DFT-r2SCAN run on Ca₄Au₅Si₃ (space group No. 8), neutral Cᵢ, supercell size: 36 atoms finished: largest shift of a host atom = 0.502 Å